We ran GGA-PBEsol on Al segregant at the Σ11 (113)[1-10] STGB in fcc Cu (one solute atom per 0.85 nm²) (remark: the same calculation in r2SCAN missed its lab check) and found that its ΔE_seg for the most stable segregation site, bulk Cu substitutional reference (negative = attractive) is -0.12 eV.